Simulation summary

Formula, Case, Functional, Remark, Size of the quadrupole coupling C_Q of ¹¹⁵In (mean over 8 sites where that is In) [MHz], Size of the quadrupole coupling C_Q of ¹¹⁵In (lowest of 8 sites where that is In) [MHz], Size of the quadrupole coupling C_Q of ¹¹⁵In (highest of 8 sites where that is In) [MHz], Scatter (1σ) of the size of the quadrupole coupling C_Q of ¹¹⁵In (over 8 sites where that is In) [MHz]
amorphous In-Ga-Zn oxide (In:Ga:Zn = 1:1:4), metal with a share of the trapped electrons at an O vacancy (charge 0), LAK on r²SCAN geometries, "such values missed their lab check, which had only other elements; a learned potential made the glass; some sites may ionize in a larger cell", 223, 111, 378, 87